crystal	symmetry	method	result	lab value
Ga6N5Sb	Pm, no. 6	r²SCAN	lattice parameter a 5.908 Å; b 3.300 Å; unit-cell edge length c 8.401 Å	-
Bi2HgSrBa	Cmc21, no. 36	GGA-PBEsol	E_f -0.77 eV atom⁻¹	-
reidite (zirconium orthosilicate)	-	AM05	calculated maximum bandgap in the neighbourhood of the Fermi energy 4.129 eV; calculated E_gap (HOMO-LUMO) 4.129 eV	ZrSiO4 (phase not stated): band gap = 6.5 eV (approximate)
Ag2Ga2Se3Po	C2	DFT-LDA	calculated E_gap (HOMO-LUMO) 0.086 eV	-